DFT results

DFT (r2SCAN) gives W on GaP(110) an interfacial energy of 1.73 J/m². r²SCAN+rVV10 with HSE06 band edges predicts that the Ag(111)/MgTe(10-10) interface (remark: this method failed a lab check: a barrier's change between two metals on one substrate) has a Schottky barrier height for electrons of 1.51 eV and a Schottky barrier height for holes of 1.60 eV. r²SCAN with HSE06 band edges predicts that In on Ge(111) has a Schottky barrier height for electrons of 0.715 eV and a Schottky barrier height for holes of -0.0625 eV. Experiment gives In on Ge a Schottky barrier for electrons of 0.64 eV (300 K). r²SCAN+rVV10 with HSE06 band edges gives SrHfO3(010) on top of tetragonal HfO2(001), coincidence cell 2 a valence band discontinuity ΔE_v (positive if higher in the film) of 1.32 eV and a conduction band discontinuity ΔE_c (positive if higher in the film) of 0.763 eV.